Computed values

Compound, Symmetry, System, Functional, Remark, Result
AlB2-type YB₂, -, "rhenium replacing yttrium, 1 in 18", r²SCAN, -, DOS within ~0.4 eV of EF 0.263 states/eV per atom
La₂Rh₄AgSn₃, "C222, no. 21", -, rev-vdW-DF2, -, DOS within ~0.4 eV of EF 0.593 states/eV per atom
La₄As₂TeS(1 1 0) surface, "Imma, no. 74", 15.3 Å film, r²SCAN, -, surface energy σ 0.57 J/m2
C11b Cr₂Al, -, "hafnium replacing aluminum, 1 in 9", rSCAN, -, DOS within ~0.4 eV of EF 0.720 states/eV per atom
Ba₄CaSn₃O₁₂, "Im-3m, no. 229", "neutral oxygen vacancy defect (next to 2 Sn), 40-atom cell, from the pure elements", OFR2, doubtful: it includes the strain energy of another functional's geometry, defect formation enthalpy ΔHf -0.12 eV
Zr2Rh3Ni3, Pmmm, -, PBEsol+DMFT, -, maximum PM-phase persistent d-shell moment 0.186 μB; maximum short-time (τ = 0) d-shell moment 1.217 μB; quasiparticle mass enhancement 1.452
Hf₂ZrNi, "P4/mmm, no. 123", -, PBEsol, without LO-TO splitting, ω_max(Γ) 192 cm⁻¹
V₂WSi₆(0 0 1) surface, "C222, no. 21", 19.1 Å film, HSE06, -, electron work function 4.24 eV